Simulation summary

Ga2In2Te3Se (space group Fmm2); PET-OMAD-S (machine-learned potential) (remark: doubtful: the cell and its end members may not have kept one structure); InGaSe2–InGaTe2 mixing energy (I4/mcm endmembers as reference): 7.590 meV/atom